Calculated properties

HSE06 gives the oxygen vacancy with added hydrogen near the interface between HfO2 and (001) germanium (depth 0.4 Å into a-HfO2 above interface 1, the upper Ge(001) face) (remark: one site in one model; the passivant doesn't stay bonded at the defect; includes a wider rearrangement of the stack; this method missed its lab check) an E(+3/+1) − E_V, with E_V of Ge of 0.17 eV.
HISS predicts that the •Ge≡Ge3 defect near the GeO2/Ge(111) interface (0.8 Å deep in Ge, measured from interface 2) (remark: one site in one model; one charge is only metastable; the same calculation in HSE06 failed its lab check on Si and SiC) has an E(+1/0) − E_V, with E_V of Ge of -0.10 eV.
HISS predicts that a missing Ge atom close to the Al2O3/Ge(001) heterointerface (in Ge, 7.6 Å from interface 1 (upper Ge(001) face in contact with Al2O3), site coordinated by 4 Ge) (remark: one site in one model; a nearby site is lower; a lower state of another sort isn't counted; not converged with the cell's size; the same calculation in HSE06 missed its lab check) has an E(-2/-3) − E_V, with E_V of Ge of 0.77 eV.